Simulation summary

formula  space group  case  method  result
SiS2-type beryllium diiodide  -  uniaxial [001] strain of +1.6%  PBE+D3(BJ)  longest distance from I to its first shell of neighbours 2.422 Å; mean transverse strain -0.283 %
La$_{2}$Cl$_{3}$I$_{3}$  Amm2  uniaxial [100] strain of +1.5%  PBE+D3(BJ)  longest distance from I to its first shell of neighbours 3.903 Å; mean transverse strain -0.335 %
HgPNI$_{2}$  Amm2  at 2 GPa  rev-vdW-DF2  longest distance from I to its first shell of neighbours 3.012 Å; change in volume -12.27 %
Sb$_{4}$As$_{3}$I$_{3}$  Cm  uniaxial [001] strain of +1.5%  PBE+D3(BJ)  longest distance from I to its first shell of neighbours 3.598 Å; mean transverse strain -0.666 %
Au$_{2}$BrI  Amm2  (010) in-plane biaxial strain of +2%  PBE+D3(BJ)  longest distance from I to its first shell of neighbours 2.693 Å; strain normal to the (010) plane -0.507 %
Cs$_{2}$Pb$_{2}$Cl$_{3}$I$_{3}$  Pmm2  at 0.5 GPa  PBE  longest distance from I to its first shell of neighbours 3.252 Å; change in volume -2.927 %
CaI$_{2}$ (calcium diiodide)  Pnnm  -  PBEsol  longest distance from I to its first shell of neighbours 3.125 Å
Sb$_{2}$SSeI$_{2}$  Pmn2$_{1}$  -  PBE+D3(BJ)  longest distance from I to its first shell of neighbours 3.145 Å
β-bismuth(I) iodide  -  uniaxial [100] strain of +1.5%  PBE+D3(BJ)  longest distance from I to its first shell of neighbours 3.129 Å; mean transverse strain -0.499 %